Al$_3$Ca$_2$Cu$_2$(001) in C2/m, Al-terminated, with Cu beneath and, on the other side, Cu-terminated, with Ca beneath by r2SCAN -> mean specific surface energy 1.17 J m⁻², azimuthally averaged mean surface stress (tensile > 0) 0.6 N/m